Simulation summary

Calculations on a surface Ir atom (bonded to H, O and 9 Ir, and to B of the adsorbate; 1.0 Å below the adsorbate-free surface's top heavy atom; one of 2 alike) beside intact adsorbed BH3 on (2×2) phase of fcc-site O on Ir(111) at 1/4 ML coverage (adsorbed at an areal density of 0.98/nm²) with RPBE ΔSCF on r²SCAN+rVV10 geometries (remark: its lab check passed, but had no case like this; at best metastable, as a reacted form is lower) yield a core-level Ir 4f7/2 binding energy (from the Fermi level, calibrated to one measured line) of 61.15 eV and a core-level Ir 4f7/2 binding-energy shift (relative to the substrate's own line) of 0.34 eV.